Compound & Case & Functional & Remark & Result \\
\hline
aluminum nitride (AlN) & substitutional gallium impurity at the aluminum site complexed with a substitutional hafnium impurity at the aluminum site, charge 0, spin 1/2, about C1 symmetry, nucleus: N with 4 Al at 1.87 to 1.90 Å, 3.56 Å from the atom with the most spin & DFT-HSE06 & the sign means little, as η is near 1 & quadrupole coupling eQVzz/h of ¹⁴N 0.15 MHz; field-gradient asymmetry η 0.98 \\
gas-phase ion-pair formation e⁻ + Zr(SiH3)(NMe2)3 → Zr(SiH3)(NMe2)2⁻ + NMe2⁺ (rearranged) + e⁻ & - & PBE0-D3(BJ)//ωB97X-D3(BJ) & not checked against measurements & thermochemical threshold energy at 0 K 9.16 eV \\
amorphous In-Ga-Zn oxide (In:Ga:Zn = 3:2:1) & Zn atom (bonded to 4 O; to 5 O without the defect; 2.37 Å from the defect) at interstitial H (charge -1; as a hydroxyl; nearest metals Zn at 2.4 Å, Ga at 2.4 Å, Ga at 2.5 Å, Ga at 2.7 Å and In at 2.9 Å) & LAK on r2SCAN geometries & such values missed their lab check; a learned potential made the glass; metals trap two of the electrons, and in HSE06 such forms are almost never as stable as charge +1; includes a lasting rearrangement of the glass & quadrupole coupling C_Q of ⁶⁷Zn -25.2 MHz \\
gallium phosphide (GaP) & substitutional osmium impurity at the gallium site, total spin moment of 0 μB in the +1 charge state and 1 μB in the 0 charge state & DFT-HSE06 & - & mass-weighted displacement ΔQ between the charge states (+1/0) 2.17 amu^½ Å; largest displacement of an atom between the charge states (+1/0) 0.13 Å \\
amorphous InGaZnO4 & reaction In-O + HCl → In-Cl + H-O of one molecule with one In-O bond, at one 2.2 Å bond picked as typical, with the attacked In bonded to 5 O, and the leaving O to 2 Zn and 2 In at angles of 103°, 104° and 105° to the bond & r2SCAN+rVV10 & a learned potential made the glass; other bonds change too; the molecule falls apart with no barrier & zero-point correction to the reaction energy (from the free gas and the empty glass) 0.17 eV \\
amorphous gallium zinc oxide with an atomic Ga:Zn ratio of 2:1 & O atom (bonded to 2 Ga and 1 Zn at 1.86 to 1.99 Å), pristine, quenched model 5 & DFT-r2SCAN & such values missed their lab check; a learned potential made the glass & quadrupole coupling C_Q of ¹⁷O 3.38 MHz; field-gradient asymmetry η 0.49 \\
Nb at the Σ5 (210)[001] symmetric tilt grain boundary in fcc Ir & one solute atom per 0.83 nm² & DFT-PBEsol & only its sign in r2SCAN was checked against measurements; the fracture surfaces are metastable & Rice-Wang change in the work of separation per solute atom (negative if embrittling) (solute left where the cleavage finds it) 0.23 eV \\
Pmc2₁ MgZnO₂ with an F-for-O substitution level of 1.56% (6.6×10²⁰ cm⁻³) & ordered alloy, periodic array of neutral dopants, site beside 2 Mg and 2 Zn, at the undoped r2SCAN lattice, site symmetry m, no spin-orbit coupling & DFT-r2SCAN & the same calculation in HSE06 missed its lab check; another form is close in energy, and other methods may prefer it & computed change in the band gap (undoped host with as many electrons in jellium) -0.014 eV; rise of the absorption edge (undoped host with as many electrons in jellium) 0.747 eV; optical effective mass (undoped host with as many electrons in jellium) 0.438 m_e; unscreened plasma energy (undoped host with as many electrons in jellium) 1.44 eV \\